DFT results

Task: estimate the PBEsol result for NbVO4 in Cmmm (-1.6% isotropic strain within the (001) plane).
Answer: DOS near EF (about ±0.2 eV) 0.655 states/eV per atom, spin polarisation of the electronic states near the Fermi level 85.92 %, maximum local spin moment 1.528 μ_B, strain energy Es 7.057 meV per atom and average in-plane normal stress (+ tensile, − compressive) -5.520 GPa